Simulation summary

Ca2Ir2Sb [C2/c] was studied in DFT-r2SCAN, where its bare conduction-electron plasma energy E_p equals 2.62 eV, its lowest principal unscreened plasma frequency equals 1.69 eV, its lowest bulk plasmon energy equals 13.14 eV, its solar absorptivity of the opaque material equals 53 %, its T_lum (film thickness 10 nm) equals 33 % and its width of the hyperbolic region equals 0.00 eV.

AgIn3Pt4Sr2 [P-4m2] was studied in DFT-r2SCAN, where its bare conduction-electron plasma energy E_p equals 4.08 eV, its lowest bulk plasmon energy equals 11.04 eV, its plasmonic quality factor −ε_1/ε_2 at 633 nm equals 0.45, its solar absorptivity of the opaque material equals 36 %, its T_lum (film thickness 10 nm) equals 34 % and its width of the hyperbolic region equals 0.00 eV.

AgV4S8 [F-43m] was studied in DFT-r2SCAN, where its bare conduction-electron plasma energy E_p equals 1.47 eV, its lowest bulk plasmon energy equals 6.66 eV, its solar absorptivity of the opaque material equals 63 %, its T_lum (film thickness 10 nm) equals 53 % and its interband ε_2 averaged over 800–2500 nm equals 14.

ScCrRu4Ga2 [P4/mmm] was studied in DFT-r2SCAN, where its bare conduction-electron plasma energy E_p equals 3.46 eV, its lowest principal unscreened plasma frequency equals 2.81 eV, its lowest bulk plasmon energy equals 16.78 eV, its solar absorptivity of the opaque material equals 41 %, its T_lum (film thickness 10 nm) equals 15 % and its width of the hyperbolic region equals 0.00 eV.

B2Fe5Nb2Si [P4/mbm] was studied in DFT-r2SCAN, where its bare conduction-electron plasma energy E_p equals 2.22 eV, its lowest principal unscreened plasma frequency equals 1.25 eV, its solar absorptivity of the opaque material equals 46 %, its T_lum (film thickness 10 nm) equals 14 %, its width of the hyperbolic region equals 0.00 eV and its interband ε_2 averaged over 800–2500 nm equals 20.

Al3Ir2Y2 [C2/m] was studied in DFT-r2SCAN, where its bare conduction-electron plasma energy E_p equals 3.91 eV, its lowest principal unscreened plasma frequency equals 3.20 eV, its lowest bulk plasmon energy equals 16.23 eV, its plasmonic quality factor −ε_1/ε_2 at 633 nm equals 0.10, its solar absorptivity of the opaque material equals 46 % and its T_lum (film thickness 10 nm) equals 35 %.

BiSb4Y5 [R-3m] was studied in r2SCAN+rVV10, where its bare conduction-electron plasma energy E_p equals 2.20 eV, its lowest principal unscreened plasma frequency equals 2.11 eV, its lowest bulk plasmon energy equals 14.96 eV, its solar absorptivity of the opaque material equals 60 %, its T_lum (film thickness 10 nm) equals 35 % and its width of the hyperbolic region equals 0.00 eV.

Ag2CaMg2 [I4/mmm] was studied in DFT-r2SCAN, where its bare conduction-electron plasma energy E_p equals 6.28 eV, its lowest principal unscreened plasma frequency equals 6.07 eV, its lowest bulk plasmon energy equals 9.38 eV, its plasmonic quality factor −ε_1/ε_2 at 633 nm equals 3.0, its solar absorptivity of the opaque material equals 16 % and its T_lum (film thickness 10 nm) equals 45 %.

Within DFT-r2SCAN, Ba2Mg4In3Al [P-4m2] is found to have a bare conduction-electron plasma energy E_p of 4.46 eV, a lowest principal unscreened plasma frequency of 3.88 eV, a lowest bulk plasmon energy of 10.20 eV, a plasmonic quality factor −ε_1/ε_2 at 633 nm of 0.10, a solar absorptivity of the opaque material of 40 % and a T_lum (film thickness 10 nm) of 30 %.

Within DFT-r2SCAN, P4Ru6U [P-6m2] is found to have a bare conduction-electron plasma energy E_p of 2.31 eV, a lowest principal unscreened plasma frequency of 1.90 eV, a lowest bulk plasmon energy of 20.19 eV, a solar absorptivity of the opaque material of 45 %, a T_lum (film thickness 10 nm) of 19 % and a width of the hyperbolic region of 0.00 eV.

Within DFT-r2SCAN, Fe4Co3 [I4/mmm] is found to have a bare conduction-electron plasma energy E_p of 6.69 eV, a lowest principal unscreened plasma frequency of 6.40 eV, a lowest bulk plasmon energy of 8.85 eV, a plasmonic quality factor −ε_1/ε_2 at 633 nm of 0.12, a solar absorptivity of the opaque material of 38 % and a T_lum (film thickness 10 nm) of 26 %.

Ag9Ca2La [R-3m] was studied in DFT-r2SCAN, where its bare conduction-electron plasma energy E_p equals 3.79 eV, its lowest principal unscreened plasma frequency equals 3.60 eV, its lowest bulk plasmon energy equals 3.34 eV, its transparency window width above the plasmon energy equals 0.00 eV, its plasmonic quality factor −ε_1/ε_2 at 633 nm equals 1.5 and its solar absorptivity of the opaque material equals 25 %.

Within DFT-r2SCAN, Cu3Zr [Fm-3m] is found to have a bare conduction-electron plasma energy E_p of 5.04 eV, a lowest bulk plasmon energy of 13.76 eV, a plasmonic quality factor −ε_1/ε_2 at 633 nm of 0.22, a solar absorptivity of the opaque material of 42 %, a T_lum (film thickness 10 nm) of 42 % and an interband ε_2 averaged over 800–2500 nm of 27.

Within DFT-r2SCAN, Ru2Si2U [I4/mmm] is found to have a bare conduction-electron plasma energy E_p of 3.59 eV, a lowest principal unscreened plasma frequency of 3.15 eV, a lowest bulk plasmon energy of 17.22 eV, a solar absorptivity of the opaque material of 48 %, a T_lum (film thickness 10 nm) of 22 % and a width of the hyperbolic region of 0.00 eV.

MgNi10P3 [Fm-3m] was studied in DFT-r2SCAN, where its bare conduction-electron plasma energy E_p equals 2.31 eV, its lowest bulk plasmon energy equals 20.17 eV, its plasmonic quality factor −ε_1/ε_2 at 633 nm equals 0.35, its solar absorptivity of the opaque material equals 42 %, its T_lum (film thickness 10 nm) equals 31 % and its interband ε_2 averaged over 800–2500 nm equals 43.

Within DFT-r2SCAN, BaMgSn2 [Pnma] is found to have a bare conduction-electron plasma energy E_p of 1.56 eV, a lowest principal unscreened plasma frequency of 0.86 eV, a lowest bulk plasmon energy of 10.90 eV, a solar absorptivity of the opaque material of 49 %, a T_lum (film thickness 10 nm) of 18 % and a width of the hyperbolic region of 0.00 eV.

In3Pd2PtY3 [P-62m] was studied in DFT-r2SCAN, where its bare conduction-electron plasma energy E_p equals 3.74 eV, its lowest principal unscreened plasma frequency equals 3.01 eV, its lowest bulk plasmon energy equals 11.67 eV, its solar absorptivity of the opaque material equals 45 %, its T_lum (film thickness 10 nm) equals 27 % and its width of the hyperbolic region equals 0.00 eV.

Ca5O12P3 [P63/m] was studied in DFT-r2SCAN, where its bare conduction-electron plasma energy E_p equals 1.13 eV, its lowest principal unscreened plasma frequency equals 0.14 eV, its lowest bulk plasmon energy equals 1.15 eV, its threshold photon energy ħω_ib for interband absorption equals 7.70 eV, its transparency window width above the plasmon energy equals 6.55 eV and its solar absorptivity of the opaque material equals 87 %.

Within DFT-r2SCAN, rutile-type O2Ta is found to have a bare conduction-electron plasma energy E_p of 4.97 eV, a lowest principal unscreened plasma frequency of 2.98 eV, a lowest bulk plasmon energy of 3.44 eV, a transparency window width above the plasmon energy of 0.94 eV, a plasmonic quality factor −ε_1/ε_2 at 633 nm of 1.1 and a solar absorptivity of the opaque material of 53 %.

Ca4NRh [C2/c] was studied in DFT-r2SCAN, where its bare conduction-electron plasma energy E_p equals 2.49 eV, its lowest principal unscreened plasma frequency equals 1.92 eV, its lowest bulk plasmon energy equals 9.90 eV, its plasmonic quality factor −ε_1/ε_2 at 633 nm equals 0.03, its solar absorptivity of the opaque material equals 57 % and its T_lum (film thickness 10 nm) equals 51 %.

Within DFT-r2SCAN, Ge3La3Si [Imm2] is found to have a bare conduction-electron plasma energy E_p of 2.81 eV, a lowest principal unscreened plasma frequency of 2.11 eV, a lowest bulk plasmon energy of 13.47 eV, a solar absorptivity of the opaque material of 49 %, a T_lum (film thickness 10 nm) of 33 % and a width of the hyperbolic region of 0.00 eV.

NPdRuSr2 [P4/mmm] was studied in DFT-r2SCAN, where its bare conduction-electron plasma energy E_p equals 4.61 eV, its lowest principal unscreened plasma frequency equals 3.48 eV, its lowest bulk plasmon energy equals 8.76 eV, its plasmonic quality factor −ε_1/ε_2 at 633 nm equals 0.50, its solar absorptivity of the opaque material equals 40 % and its T_lum (film thickness 10 nm) equals 45 %.

Within DFT-r2SCAN, A15 PdTi3 is found to have a bare conduction-electron plasma energy E_p of 3.14 eV, a lowest principal unscreened plasma frequency of 3.04 eV, a lowest bulk plasmon energy of 10.22 eV, a plasmonic quality factor −ε_1/ε_2 at 633 nm of 0.50, a solar absorptivity of the opaque material of 36 % and a T_lum (film thickness 10 nm) of 24 %.

Within DFT-r2SCAN, Cu2YZn2 [P4/nmm] is found to have a bare conduction-electron plasma energy E_p of 6.07 eV, a lowest principal unscreened plasma frequency of 4.99 eV, a lowest bulk plasmon energy of 13.03 eV, a plasmonic quality factor −ε_1/ε_2 at 633 nm of 2.0, a solar absorptivity of the opaque material of 23 % and a T_lum (film thickness 10 nm) of 47 %.